- Si0.5Ge0.5(100)(2×1) surface with one hydrogen atom bonded to each end of every dimer, surface Si atom (bonded to Si and 2 Ge, and to O of the adsorbate; level with the adsorbate-free surface's top heavy atom) beside reacted benzaldehyde (turned into C7H7O (with H from the slab, on Si)), coverage = 0.82/nm2: HSE06 ΔSCF on r²SCAN+rVV10 geometries (remark: its lab check passed, but had no case like this; one random arrangement of the alloy; other products may be lower) Si 2p3/2 BE (vs. E_vac of the adsorbate-free surface, one-point calibration to experiment) 104.85 eV, Si 2p3/2 CLS relative to the substrate component 0.85 eV
- bare CoSi2(111) slab whose topmost trilayer is Si–Co–Si, surface Si atom (bonded to 3 Co and Si, and to O of the adsorbate; 1.3 Å below the adsorbate-free surface's top heavy atom) beside adsorbed atomic O, coverage = 0.91/nm2: PBEsol ΔSCF on r²SCAN+rVV10 geometries (remark: its lab check passed, but had no case like this; a bond of the surface opens) Si 2p3/2 core-electron binding energy (CEBE) from E_F on a scale anchored to one measured line 100.06 eV, Si 2p3/2 CLS relative to the substrate component 0.48 eV
- bare NiSi(010), in the setting Pnma, whose b is the shortest axis, surface Si atom (bonded to 4 Ni and Si, and to Si of the adsorbate; 0.1 Å above the adsorbate-free surface's top heavy atom) beside reacted Si2Cl6 (split into Cl4Si2 (on Ni and Si) and 2 × Cl (on Si)), coverage 0.89 per nm²: r²SCAN ΔSCF on r²SCAN+rVV10 geometries (remark: its lab check passed, but had no case like this; the thin slab distorts; the surface is metastable, as it has a lower form; other products may be lower) Si 2p3/2 core-electron binding energy (CEBE) from E_F on a scale anchored to one measured line 98.97 eV, Si 2p3/2 CLS relative to the substrate component -0.59 eV, ΔBE_initial(Si 2p3/2) vs. substrate peak -0.58 eV, Si 2p3/2 core-level shift from the substrate line (final-state part only) -0.01 eV
- clean m-ZrO2(-111), Si atom (in SiH3; bonded to 3 H, and to 2 Zr of the surface) of reacted Si2H6 (split into SiH3 (on O) and SiH3 (on Zr)), coverage = 0.75/nm2: HSE06 ΔSCF on r²SCAN+rVV10 geometries (remark: its lab check passed, but had no case like this; other products may be lower) Si 2p3/2 BE (vs. E_vac of the adsorbate-free surface, one-point calibration to experiment) 104.28 eV
- α-cristobalite SiO2(101) with 2.4 OSiMe3 and 2.4 OH per nm², surface Si atom (bonded to O and 2 C, and to O of the adsorbate; 1.2 Å below the adsorbate-free surface's top heavy atom) beside reacted O2 (turned into CH3O2 (with CH3 from the slab, on Si)), coverage 0.61 per nm²: HSE06 ΔSCF on r²SCAN+rVV10 geometries (remark: its lab check passed, but had no case like this; one of several forms of this termination; other products may be lower) Si 2p3/2 BE (vs. E_vac of the adsorbate-free surface, one-point calibration to experiment) 106.68 eV, Si 2p3/2 CLS relative to the substrate component -1.18 eV
- OH-terminated amorphous Al2O3 (7.2 OH nm⁻²), Si atom (bonded to F and 3 C) of intact adsorbed SiMe3F, coverage = 0.90/nm2: HSE06 ΔSCF on r²SCAN+rVV10 geometries (remark: its lab check passed, but had no case like this; one small patch, and a learned potential made the glass; the surface is metastable, as it has a lower form) Si 2p3/2 BE (vs. E_vac of the adsorbate-free surface, one-point calibration to experiment) 107.37 eV
- bare Mo(110), Si atom (bonded to H and 3 Cl) of intact adsorbed SiHCl3, coverage 0.89 per nm²: r²SCAN ΔSCF on r²SCAN+rVV10 geometries (remark: its lab check passed, but had no case like this; at best metastable, as a reacted form is lower) Si 2p3/2 core-electron binding energy (CEBE) from E_F on a scale anchored to one measured line 103.08 eV
- Si(100)-(2×1):H with H–Si–Si–H dimers, surface Si atom (bonded to 3 Si, and to O of the adsorbate; level with the adsorbate-free surface's top heavy atom) beside reacted benzaldehyde (turned into C7H7O (with H from the slab, on Si)), coverage = 0.85/nm2: PBEsol ΔSCF on r²SCAN+rVV10 geometries (remark: its lab check passed, but had no case like this; other products may be lower) Si 2p3/2 BE (vs. E_vac of the adsorbate-free surface, one-point calibration to experiment) 104.76 eV, Si 2p3/2 CLS relative to the substrate component 0.77 eV
- clean β-Si3N4(10-10) surface, surface Si atom (bonded to 3 N, and to C of the adsorbate; 0.5 Å above the adsorbate-free surface's top heavy atom) beside reacted AlMe2Cl (split into CH3Al (on N), CH3 (on Si) and Cl (on Si)), coverage = 0.76/nm2: HSE06 ΔSCF on r²SCAN+rVV10 geometries (remark: its lab check passed, but had no case like this; other products may be lower) Si 2p3/2 BE (vs. E_vac of the adsorbate-free surface, one-point calibration to experiment) 107.57 eV, Si 2p3/2 CLS relative to the substrate component 0.13 eV
- clean (111) surface of rhodium, Si atom (bonded to 4 Cl) of intact adsorbed SiCl4, coverage = 1.01/nm2: PBEsol ΔSCF on r²SCAN+rVV10 geometries (remark: its lab check passed, but had no case like this; at best metastable, as a reacted form is lower) Si 2p3/2 core-electron binding energy (CEBE) from E_F on a scale anchored to one measured line 103.12 eV
- hydroxylated monoclinic HfO2(-111) surface (2.3 terminal OH/nm², 2.3 bridging OH/nm²), Si atom (bonded to O and 3 C) of intact adsorbed SiMe3(OEt), coverage = 0.76/nm2: PBEsol ΔSCF on r²SCAN+rVV10 geometries (remark: its lab check passed, but had no case like this) Si 2p3/2 BE (vs. E_vac of the adsorbate-free surface, one-point calibration to experiment) 106.33 eV
- bare Cu(111), Si atom (bonded to 3 H, and to 3 Cu of the surface) of intact adsorbed SiH3, coverage 1.14 per nm²: PBEsol ΔSCF on r²SCAN+rVV10 geometries (remark: its lab check passed, but had no case like this) Si 2p3/2 core-electron binding energy (CEBE) from E_F on a scale anchored to one measured line 99.63 eV
- bare Ru(0001), Si atom (bonded to N and 3 C) of intact adsorbed SiMe3(NMe2), coverage 0.99 per nm²: PBEsol ΔSCF on r²SCAN+rVV10 geometries (remark: its lab check passed, but had no case like this; the hole is probably overscreened in this small cell) Si 2p3/2 core-electron binding energy (CEBE) from E_F on a scale anchored to one measured line 100.99 eV
- bare C54-TiSi2(001), surface Si atom (bonded to Si and 4 Ti, and to P of the adsorbate; 0.1 Å above the adsorbate-free surface's top heavy atom) beside reacted PH3 (split into PH2 (on Si and Ti) and H (on Si and Ti)), coverage 0.64 per nm²: r²SCAN ΔSCF on r²SCAN+rVV10 geometries (remark: its lab check passed, but had no case like this; the thin slab distorts; the surface is metastable, as it has a lower form; other products may be lower) Si 2p3/2 core-electron binding energy (CEBE) from E_F on a scale anchored to one measured line 99.38 eV, Si 2p3/2 CLS relative to the substrate component 0.40 eV, ΔBE_initial(Si 2p3/2) vs. substrate peak 0.46 eV, Si 2p3/2 core-level shift from the substrate line (final-state part only) -0.06 eV